LAK on r²SCAN geometries predicts that a Ga atom (bonded to 4 O; 2.50 Å from the defect) at interstitial H (charge -1; as H on metal; nearest metals Ga at 1.5 Å, Zn at 2.3 Å, Ga at 2.5 Å, Ga at 2.9 Å and Zn at 3.0 Å) in amorphous InGaZnO4 (remark: such values missed their lab check; a learned potential made the glass; the structure isn't a minimum in HSE06; usually not the lowest form at this charge) has a ⁷¹Ga QCC (C_Q) of -23.5 MHz.